Calculations on Mo₂S₂SeTe (P3m1) (under biaxial strain of -2% in the (0001) plane) with DFT (LDA) yield a reciprocal of the direction-averaged inverse hole effective mass of 1.356 mₑ.
Calculations on CrMn₂GeS₆ (R3) with GAM yield an average DOS within approximately ±0.2 eV of the Fermi level of 0.372 states/eV per atom, a spin polarization ratio near the Fermi energy of 24.96 % and a largest local spin magnetic moment μ_spin of 3.994 Bohr magnetons.
With mBEEF, we obtain for WAs (Pnma) an average DOS within approximately ±0.2 eV of the Fermi level of 0.400 states/eV per atom.
With DD-RSH-CAM, we obtain for C₆H₁₂O₂ (P1̄) a calculated band gap of 10.74 eV.
Calculations on potassium hydrogen fluoride (P6₃/mmc) with Hartree-Fock yield a polycrystalline shear modulus in the Voigt-Reuss-Hill approximation of 5.77 GPa, an aggregate Young's modulus Y (VRH) of 15.87 GPa, a c11 of 28.44 GPa, a c12 of 13.78 GPa and a c13 of 16.34 GPa.
With rev-vdW-DF2, we obtain for C₁₁H₈BrN₃O (P1̄) (at 3 gigapascals) (remark: doubtful) a reciprocal of the direction-averaged inverse hole effective mass of 1.851 mₑ.
With BEEF-vdW, we obtain for Bi₂NiMn₆ (P6̄2m) (remark: not the ground state) a magnetic moment of 2.53 μB per atom.
Calculations on barium sulphide (P6₃/mmc) with DFT-HSE06 yield a calculated minimum direct band gap of 3.160 eV. In experiments on BaS (NaCl structure, Fm-3m), the smallest direct gap is 3.94 eV (2 K, at X).
Calculations on PtRhFe (P4/nmm) with DFT-r2SCAN yield a magnetic moment of 1.22 μB per atom.
With GFN1-xTB (tight binding), we obtain for zinc blende Si₀.₅Ge₀.₅ a HV (empirical estimate) of 5.941 GPa, a longitudinal sound velocity vl (polycrystalline) of 5.971 km/s, a transverse elastic wave velocity in the polycrystal of 3.299 km/s and a θD^el of 384.1 K.
Calculations on BaCaGeS4 (P21/m) (-3% uniaxial strain along [100]) with LAK yield a calculated band gap of 3.26 eV.
Calculations on Ni₃Sb (I4/mmm) with DFT-PBEsol yield a theoretical density of 9.952 g/cm3, a mean nearest-neighbour (NN) spacing of 2.589 Å, an a of 3.710 Å, a cell parameter along the c axis of 7.222 Å and a mean bond length between the Sb site and its 12 nearest neighbours of 2.600 Å.
With DFT-PBEsol, we obtain for NiCo₂Ru (Cm) a shortest Co nearest-neighbour distance of 2.460 Å and a maximum distance from Co to its first-shell neighbors of 2.557 Å.
With WC, we obtain for BaPbZr2O6 (Amm2) a cell volume per atom of 14.6 Å³/atom.
Calculations on InAl11O17 (P63/mmc) with DD-PBE0 yield a calculated band gap of 6.01 eV.
Calculations on Ge₇C (Pmm2) (under biaxial strain of +1% in the (010) plane) with PET-OMat-S (machine-learned potential) yield a cell volume per atom of 20.8 Å³/atom.
With rev-vdW-DF2, we obtain for MoHfS₂Te₂ (P3m1) a cell volume per atom of 23.3 Å³/atom.
With DFT-r2SCAN, we obtain for Mg2BeCd3S6 (P3m1) a conduction-band effective mass of 0.26 mₑ.
With DFT-r2SCAN, we obtain for Mo₅Ge₃ (I4/mcm) (-2.25% [110] uniaxial strain, lateral dimensions fixed) a mean nearest-neighbour (NN) spacing of 2.533 Å, a shortest Ge nearest-neighbour distance of 2.479 Å and a maximum distance from Ge to its first-shell neighbors of 2.823 Å.
Calculations on AlGa₂InSb₄ (Ama2) with DFT-r2SCAN (remark: doubtful: the gap is so narrow that the bands may be inverted) yield a conduction-band effective mass of 0.04 mₑ.
With MACE-MPA-0 (machine-learned potential), we obtain for Ag (Fm-3m) (-1.5% biaxial strain in the (111) plane) an energy relative to the unstrained structure of 4.091 meV/atom and an average in-plane stress (tensile positive) of -2.536 GPa.
Calculations on ScGe3O6H3 (R3m) (at 1.5 GPa) with PET-OMAD-S (machine-learned potential) yield a cell volume per atom of 12.6 Å³/atom.
With MACE-MPA-0 (machine-learned potential), we obtain for ordered Si₁.₅Sn₀.₅C (P3m1) a polycrystalline shear modulus in the Voigt-Reuss-Hill approximation of 45.32 GPa, an aggregate Young's modulus Y (VRH) of 119.6 GPa, a c11 of 157.9 GPa, a c12 of 74.40 GPa, a c13 of 78.46 GPa and a c33 of 234.6 GPa.
With DFT-PBEsol, we obtain for Fe₄MnV₅ (P4/mmm) (under biaxial strain of +3% in the (001) plane) an average DOS within approximately ±0.2 eV of the Fermi level of 1.161 states/eV per atom, a spin polarization ratio near the Fermi energy of 50.15 %, a largest local spin magnetic moment μ_spin of 0.916 Bohr magnetons, an energy relative to the unstrained structure of 18.83 meV/atom and an average in-plane stress (tensile positive) of 9.217 GPa.